{"formula": "Y2Pt2Au", "sg": "Immm", "xc": "PBEsol", "isotropic shear modulus μ (Hill approximation) [GPa]": 35.55, "Young's modulus E in the Hill approximation [GPa]": 97.48, "direction-averaged Drude plasma frequency [eV]": 3.751, "direction-averaged resistivity scaling figure of merit (ρ_0λ) [10⁻¹⁶ Ω m²]": 19.38, "Hill-averaged Poisson ratio": 0.371, "aggregate compressional wave velocity V_P [km s⁻¹]": 3.758}
{"formula": "ordered Rb0.5K0.5BrF", "sg": "Cmcm", "xc": "SevenNet-0 (machine-learned potential)", "maximum zone-centre vibrational frequency of the computational cell [cm-1]": 302.7, "formation energy referenced to the I4/mmm phases of KBrF and RbBrF [meV per atom]": 3.840}
{"formula": "KMg4As3", "sg": "R-3m", "xc": "PET-MAD-S 1.6 (machine-learned potential)", "remark": "without LO-TO splitting", "highest-frequency Γ mode without LO–TO splitting [cm-1]": 348}
{"formula": "In3NAs2", "sg": "P3m1", "case": "-2% biaxial strain in the (10-10) plane", "xc": "SCAN", "electronic density of states near the Fermi level (within about 0.2 eV) [states/eV per atom]": 0.092}